{"formula": "aqueous reaction in which H2SO5 oxidizes the germanium cluster model GeH2(GeH3)-H at its Ge–H bond", "case": "one-step oxidation mechanism, with 3 additional explicit waters, etchant as a preformed complex at 1 M", "xc": "PBE0-D3(BJ)/SMD//B3LYP-D4", "remark": "this method missed its lab check; B3LYP-D4 and ωB97M-V disagree, so the saddle may be misplaced; ωB97M-V's barriers for Ge and SiGe are far above those from measured etch rates", "Gibbs free energy of activation ΔG‡ at 25 °C for the greatest climb from the reactants or any previously reached minimum [kJ mol⁻¹]": 90.7, "base-10 logarithm of the per-bond Eyring rate in s⁻¹ at 25 °C and a pre-associated etchant concentration of 1 mol L⁻¹": -3.1}